DFT results

Q: What does r2SCAN give for BaNd₂ZnS₅ [I4/mcm]?
A: The hole mass (in the ab plane) is 0.88 m_e and the hole mass (along c) is 0.76 m_e.